| Compound | Space group | Case | Theory | Remark | Energy of formation [eV per atom] | experimental value |
|---|---|---|---|---|---|---|
| chalcopyrite MgSiP2 | - | - | r2SCAN+rVV10 | - | -0.52 | - |
| Cd2ZnS2Se | I-4m2, No. 119 | - | GGA-PBEsol | - | -0.65 | - |
| magnesium zinc oxide (MgZn2O3) | P31m, No. 157 | - | MACE-MPA-0 (machine-learned potential) | - | -1.97 | - |
| ordered Sc0.25In0.25Ga0.5N | Pm, No. 6 | - | r²SCAN | doubtful: it includes the strain energy of another functional's geometry | -0.77 | - |
| ordered AlP0.8Sb0.2 | Imm2, No. 44 | - | PET-MAD-S 1.6 (machine-learned potential) | - | -0.60 | - |
| Sr2CoH6 | Fm-3m | - | SevenNet-l3i5 (machine-learned potential) | - | -0.51 | - |
| BaAlSiH | P3m1 | - | GGA-PBE | doubtful: it includes the strain energy of another functional's geometry | -0.43 | - |
| IrPt3 | Pm-3m | - | GGA-PBEsol | - | 0.08 | - |
| Sn3Ge3Se3TeS2 | Amm2, No. 38 | - | GGA-PBEsol | - | -0.28 | - |
| Ru3Rh2Al5 intermetallic | C2/m, No. 12 | - | DFT-LDA | doubtful: it includes the strain energy of another functional's geometry | -0.85 | - |
| YInAlGaO6 | R3 | - | GGA-PBEsol | - | -2.57 | - |
| CaMgCdS3 | P-62m | - | BLYP | - | -1.40 | - |
| strontium titanium nickel antimonide (SrTiNi2Sb2) | R3m, No. 160 | - | DFT-LDA | doubtful: it includes the strain energy of another functional's geometry | -0.57 | - |
| ordered W0.5Mo0.5S1.5Se0.5 | Cm, No. 8 | sheet, 1L nanosheet | r2SCAN+D3(BJ) | - | -0.85 | - |
| hafnium niobium titanium silicide (Hf3NbTi4Si8) | Pmm2, No. 25 | - | AM05 | doubtful: it includes the strain energy of another functional's geometry | -0.57 | - |
| polar orthorhombic HfO2 | Pca2_1, No. 29 | - | r2SCAN+D3(BJ)-ATM | - | -3.82 | HfO2 (phase not stated): formation enthalpy -1113.7 kJ/mol |